First-principles data

formula & symmetry & theory & result \\
\hline
U2SeS & R-3m, rhombohedral & DFT-r2SCAN & size of the spin moment per uranium atom with spin-orbit interaction included 2.27 μ_B \\
Tl3RhPa2Se6 & C2/m & r²SCAN+rVV10 & size of the spin moment per protactinium atom with spin-orbit interaction included 0.50 μ_B; total ms (with SOC) 1.18 μB per formula unit \\
Li2La3CmSb2O12 & P1, triclinic & DFT-r2SCAN & magnitude of the Cm spin magnetic moment with spin-orbit coupling 6.24 μ_B; total ms (with SOC) 6.84 μB per formula unit \\
CaPtGeO6 & P-31c, trigonal & DFT-r2SCAN & size of the spin moment per platinum atom with spin-orbit interaction included 0.44 μ_B; size of the spin moment per oxygen atom with spin-orbit interaction included 0.18 μ_B \\